Calculated properties

compound, symmetry, case, functional, electron affinity [eV]
Cs2AgGaCl6, Fm-3m, "(110) surface, 10.8 Å film", LDA, 5.1
AlInPSb, R3m, "(11-20) surface plane, 8.4 Å film", r2SCAN, 3.9